formula  space group  case  functional  remark  result
cubic magnesium oxide  Fm-3m, #225  Hg incorporated on the Mg sublattice (Hg_Mg), charge +2, spin 1, about Oh symmetry, nucleus: Hg with 6 O at 2.15 to 2.16 Å, part of the defect and with the most spin  DD-PBE0 on HSE06 geometries  -  spin-up minus spin-down electron count in the atom's Voronoi cell 0.392 electrons
rutile titanium dioxide  P42/mnm, #136  F incorporated on the O sublattice adjacent to F incorporated on the O sublattice (F_O–F_O), charge 0, spin 1, about C2 symmetry, nucleus: Ti with 6 O at 1.87 to 2.03 Å, 2.87 Å from the atom with the most spin, mean of 2 alike  r2SCAN on HSE06 geometries  -  spin-up minus spin-down electron count in the atom's Voronoi cell 0.108 electrons
hexagonal lanthanum oxide  -  Hf incorporated on the La sublattice adjacent to a missing La atom (Hf_La–v_La), charge -1, spin 1/2, about C1 symmetry, nucleus: La with 7 O at 2.38 to 2.79 Å, 2.57 Å from the atom with the most spin  PBEsol on HSE06 geometries  this charge is never the stable one; not fully relaxed  spin-up minus spin-down electron count in the atom's Voronoi cell -0.002 electrons
silicon-I  -  Au on a lattice site adjacent to Se on a lattice site (Au_Si–Se_Si), charge +2, spin 1/2, about Cs symmetry, nucleus: Si with 3 Si at 2.32 to 2.38 Å and 1 Au at 2.43 Å, 4.04 Å from the atom with the most spin, mean of 2 alike  HSE06  -  spin-up minus spin-down electron count in the atom's Voronoi cell 0.077 electrons; site-projected net spin of s character (PAW sphere) 0.003 electrons; net p-electron spin within the atom's projector augmented-wave sphere 0.026 electrons; atomic d spin population ρd (PAW sphere) 0.003 electrons
m-hafnium oxide  -  Si incorporated on the Hf sublattice adjacent to Ti incorporated on the Hf sublattice (Si_Hf–Ti_Hf), charge +1, spin 1/2, about C1 symmetry, nucleus: Hf with 7 O at 2.01 to 2.35 Å, 2.35 Å from the atom with the most spin  PBEsol on HSE06 geometries  a lower, rearranged state exists  spin-up minus spin-down electron count in the atom's Voronoi cell -0.009 electrons
baddeleyite (zirconia)  -  Sc incorporated on the Zr sublattice adjacent to Ta incorporated on the Zr sublattice (Sc_Zr–Ta_Zr), charge -1, spin 1/2, about C1 symmetry, nucleus: Zr with 7 O at 2.05 to 2.28 Å, 3.45 Å from the atom with the most spin  HSE06  -  spin-up minus spin-down electron count in the atom's Voronoi cell 0.012 electrons; site-projected net spin of s character (PAW sphere) 0.003 electrons; atomic d spin population ρd (PAW sphere) 0.009 electrons
4H-silicon carbide  -  vanadium incorporated on the Si sublattice adjacent to the H interstitial, 4H polytype, charge -2, spin 1, on the quasi-cubic site of Si, about Cs symmetry, nucleus: Si with 4 C at 1.83 to 1.93 Å and 1 H at 1.87 Å, 2.94 Å from the atom with the most spin, mean of 2 alike  PBEsol on HSE06 geometries  -  spin-up minus spin-down electron count in the atom's Voronoi cell 0.015 electrons
cubic carbon  Fd-3m, #227  Sc on a lattice site (Sc_C), charge 0, spin 1/2, about Cs symmetry, nucleus: C with 4 C at 1.49 to 1.58 Å and 1 Sc at 2.45 Å, 1.49 Å from the atom with the most spin, mean of 4 alike  r2SCAN on HSE06 geometries  -  spin-up minus spin-down electron count in the atom's Voronoi cell 0.001 electrons